[transition-state theory on rev-vdW-DF2//r2SCAN+rVV10] a-HfO₂ (6.7 OH/nm²), reaction O-H* + MoCl5 → O-MoCl4* + HCl at a full inhibitor layer of trimethoxy(propyl)silane (bound by Si(nPr)(OMe)3 + H* → SiC5H13O2* + CH4O; 2.5 per nm²), lateral cell area 1.19 nm², under 10 Pa of gas (remark: not checked against measurements; from a constrained structure, not a true saddle; one patch of a glass that a learned potential made; the true top may be higher; with estimated vibrations): log10 of the forward rate constant from the adsorbed state (s⁻¹) at 400 °C = -3.2
[transition-state theory on r2SCAN+rVV10] clean (100)-oriented TiN surface, reaction MoO2Cl2 → MoO2Cl* + Cl* at a full inhibitor layer of benzaldehyde (bound by benzaldehyde → benzaldehyde*; 2.2 per nm²), less one molecule per cell,, lateral cell area 1.78 nm², under 10 Pa of gas (remark: not checked against measurements; with estimated vibrations): k_B T² d ln k/dT for the reaction from the adsorbed state at 400 °C = 1.11 eV, base-10 logarithm of the Arrhenius A factor for reaction from the adsorbed precursor state in s⁻¹ at 400 °C = 13.2, log10 of the forward rate constant from the adsorbed state (s⁻¹) at 400 °C = 4.9, log10 of the reverse rate constant in s⁻¹ at 400 °C = 11.3, log10 of the site-normalised forward rate (s⁻¹) at 400 °C, reverse step neglected = 4.1
[transition-state theory on rev-vdW-DF2//r2SCAN+rVV10] clean Ru(0001), reaction [C3H4F3S]* + Ru(tmm)(CO)3 → [C3H4F3S]Ru(tmm)(CO)2* + CO (Ru(tmm)(CO)3 = tricarbonyl(trimethylenemethane)ruthenium) at a full inhibitor layer of CF3C2H4SH (bound by CF3C2H4SH → C3H4SF3* + ½ H2; 5.7 per nm²), less one molecule per cell,, lateral cell area 1.57 nm², under 10 Pa of gas (remark: not checked against measurements; other bonds change too; the reference layer relaxed to a lower form; the separated products may be too high; with estimated vibrations): −k_B d ln k_des/d(1/T) of the gaseous product at 250 °C = 1.56 eV, log10[k_des(product) (s⁻¹)] at 250 °C = -0.4
[transition-state theory on r2SCAN+rVV10] hydroxylated hexagonal La₂O₃(0001) slab with a surface OH concentration of 10.0 nm⁻², HfCl4 adsorbed on a full inhibitor layer of aniline (bound by aniline + OH* → C6H6N* + H2O; 3.3 per nm²), lateral cell area 1.20 nm², under 10 Pa of gas (remark: not checked against measurements; the slab has a lower form; the surface has many forms, and lower ones may exist; with estimated vibrations): log10 of the equilibrium site occupancy (fraction of sites) by the intact molecule at 250 °C, neglecting reactions = -8.3
[ωB97M-V//r2SCAN+rVV10] methylated amorphous SiO2 (a model of SiOCH), with 2.8 Si-CH3 and 1.4 OH per nm², carrying the product of O-H* + Mo(C6H6)2 → O-Mo(C6H6)(C6H6·H)*, reaction Mo(C6H6)(C6H6·H)* + H2 → Mo(C6H6·H)(H2)* + C6H6 (with the co-reactant's H-H bond parted), A = 1.45 nm² per cell (remark: not checked against measurements; one patch of a glass that a learned potential made; the slab may have a lower form): reaction energy from the separated reactants to the separated products = 0.81 eV
[transition-state theory on rev-vdW-DF2//r2SCAN+rVV10] clean Cu(111), reaction Ru(tmm)(CO)3 → Ru(CO)3* + tmm* (Ru(tmm)(CO)3 = tricarbonyl(trimethylenemethane)ruthenium) at a full inhibitor layer of p-toluidine (bound by toluidine → C7H8N* + ½ H2; 4.0 per nm²), less one molecule per cell,, lateral cell area 1.48 nm², under 10 Pa of gas (remark: not checked against measurements; from a constrained structure, not a true saddle; the inhibitors move aside, over an unknown barrier; the product can fall back, so it assumes a further step that takes 1 s; the top may be a constrained point on the way into the layer; with estimated vibrations): log10(net TOF / s⁻¹) at 150 °C, without competing reactions = -15.6, log10(net TOF / s⁻¹) at 250 °C, without competing reactions = -15.2, log10(net TOF / s⁻¹) at 350 °C, without competing reactions = -14.8
[r2SCAN+rVV10] a-Si₃N₄ surface bearing 4.3 NH₂ groups and 4.3 NH groups per nm², triisobutylaluminium adsorbed, A = 2.33 nm² per cell (remark: not checked against measurements; one patch of a glass that a learned potential made; the slab has a lower form): adsorption energy for molecular (undissociated) adsorption, negative if favorable = -1.98 eV
[transition-state theory on r2SCAN+rVV10] wurtzite CoO(0001) with 5.7 bridging OH per nm² (a model of native cobalt oxide), reaction MoCl5 → MoCl4* + Cl* at a full inhibitor layer of 3-hexyne (bound by hexyne + H* → C6H11*; 2.8 per nm²), lateral cell area 1.40 nm², under 10 Pa of gas (remark: not checked against measurements; from a constrained structure, not a true saddle; its electronic state is in doubt; the adsorbed precursor is ionized, so this holds only at about one per cell; with estimated vibrations): k_B T² d ln k/dT for the reaction from the adsorbed state at 400 °C = 1.39 eV, base-10 logarithm of the Arrhenius A factor for reaction from the adsorbed precursor state in s⁻¹ at 400 °C = 12.1, log10 of the forward rate constant from the adsorbed state (s⁻¹) at 400 °C = 1.7, log10 of the site-normalised forward rate (s⁻¹) at 400 °C, reverse step neglected = -3.3
[transition-state theory on r2SCAN+rVV10] clean Co(0001), reaction Si(nPr)(OMe)3 → C6H15O3Si* + H* (by C-H scission; Si(nPr)(OMe)3 = trimethoxy(propyl)silane), lateral cell area 1.47 nm², under 10 Pa of gas (remark: this method missed its lab check on sticking probabilities): k_B T² d ln k/dT for the reaction from the adsorbed state at 250 °C = 0.70 eV, base-10 logarithm of the Arrhenius A factor for reaction from the adsorbed precursor state in s⁻¹ at 250 °C = 12.6, log10 of the forward rate constant from the adsorbed state (s⁻¹) at 250 °C = 5.9, log10 of the reverse rate constant in s⁻¹ at 250 °C = 5.3, decadic logarithm of the reaction probability per incident molecule at 250 °C = -0.5
[transition-state theory on optB88-vdW//r2SCAN+rVV10 (no better than guessing on published processes)] bare Cu(111) versus methylated amorphous SiO2 (a model of SiOCH), with 2.8 Si-CH3 and 1.4 OH per nm², initial uptake of (cyclopentadienyl)trimethoxohafnium with no inhibitor, precursor at 10 Pa (remark: r2SCAN+rVV10 missed its lab check on sticking probabilities; first steps on ideal surfaces, not a film's selectivity; one patch of a glass that a learned potential made; the slab may have a lower form; this approach missed its lab check on selectivity): decadic logarithm of the uptake rate ratio r(Cu(111))/r(SiOCH) at 250 °C = -5.9
[ωB97M-V//r2SCAN+rVV10] GaN(0001), with OH on three in four of the top Ga atoms and H2O on the rest, reaction Mo(CO)6 → Mo(CO)5* + CO, 1.05 nm² cell (remark: r2SCAN+rVV10 missed its lab check on barriers; the polar slab has an unscreened field; the slab has a lower form): transition-state energy relative to the adsorbed state = 1.33 eV, transition-state energy relative to the separated reactants = 0.89 eV
[transition-state theory on rev-vdW-DF2//r2SCAN+rVV10] a-Al₂O₃ (7.2 OH/nm²), bis(acetylacetonato)dioxomolybdenum adsorbed on a full inhibitor layer of acetic acid (bound by AcOH + OH* → C2H3O2* + H2O; 5.4 per nm²), less one molecule per cell,, A = 1.11 nm² per cell (remark: not checked against measurements; one patch of a glass that a learned potential made; the reference layer relaxed to a lower form; the slab has a lower form; with estimated vibrations): Arrhenius parameter E_a of molecular desorption at 250 °C = 0.76 eV, log10 of the molecular desorption rate constant in s⁻¹ at 150 °C = 9.4, log10 of the molecular desorption rate constant in s⁻¹ at 250 °C = 11.2, log10 of the molecular desorption rate constant in s⁻¹ at 350 °C = 12.4
[optB88-vdW//r2SCAN+rVV10] bare CoSi₂(111) with the surface stacking sequence Si/Co/Si, reaction HfCl4 → HfCl3* + Cl* at a full inhibitor layer of (dimethylamino)trimethylsilane (bound by SiMe3(NMe2) → SiC5H14N* + H*; 2.7 per nm²), A = 1.10 nm² per cell (remark: not checked against measurements; a surface atom is drawn up, over an unknown barrier; the top may be a constrained point on the way into the layer): transition-state energy relative to the separated reactants = 1.20 eV, E_TS(inhibited) − E_TS(uninhibited), each at its best site = 2.03 eV
[r2SCAN+rVV10] clean W(110), (cyclopentadienyl)tris(dimethylamido)hafnium adsorbed on a full inhibitor layer of hexanethiol (bound by HexSH → C6H13S* + ½ H2; 6.1 per nm²), A = 1.48 nm² per cell: closest approach of the molecule's Hf to any inhibitor H atom = 3.31 Å
[optB88-vdW//r2SCAN+rVV10] Si(110), with one H on each top Si atom, reaction Si-H* + MoCl5 → Si-Cl* + MoHCl4, 1.25 nm² cell (remark: r2SCAN+rVV10 missed its lab check on barriers): transition-state energy relative to the adsorbed state = 0.91 eV, transition-state energy relative to the separated reactants = 0.27 eV
[rev-vdW-DF2//r2SCAN+rVV10] H/Si₀.₅Ge₀.₅(100)-(2×1) (two H per dimer, one on each atom), reaction Si-H* + RuO4 → Si-(RuO4·H)*, A = 1.22 nm² per cell (remark: r2SCAN+rVV10 missed its lab check on barriers; a lower, reacted state exists; one random arrangement of the alloy): transition-state energy relative to the adsorbed state = 0.04 eV
[r2SCAN+rVV10] O-Mo(PhEt)(PhEt·H)*-modified a-TiO₂ (4.1 OH per square nanometre), the chemisorbed product of O-H* + Mo(PhEt)2 → O-Mo(PhEt)(PhEt·H)*, reaction Mo(PhEt)(PhEt·H)* + H2 → MoH(PhEt)(PhEt·H)* + H* (with that H on an atom that held the fragment), A = 1.46 nm² per cell (remark: one patch of a glass that a learned potential made; the precursor's own reaction is doubtful): Bader charge of the reacting O atom at the transition state = -1.02 e, Bader charge of the reacting Mo atom at the transition state = 1.34 e
[transition-state theory on rev-vdW-DF2//r2SCAN+rVV10] clean Pt(111), reaction Ru(cymene)(chd) → Ru(chd)* + cymene* (Ru(cymene)(chd) = (1,3-cyclohexadiene)(p-cymene)ruthenium), lateral cell area 1.07 nm², under 10 Pa of gas (remark: this method missed its lab check on sticking probabilities; crowded by its periodic images; from a constrained structure, not a true saddle; its electronic state is in doubt; the adsorbed molecule has a nearly broken bond; the product can fall back, so it assumes a further step that takes 1 s; with estimated vibrations): log10(net TOF / s⁻¹) at 150 °C, without competing reactions = 2.1, log10(net TOF / s⁻¹) at 250 °C, without competing reactions = 1.8, log10(net TOF / s⁻¹) at 350 °C, without competing reactions = 1.6, log10(net TOF / s⁻¹) at 450 °C, without competing reactions = 1.5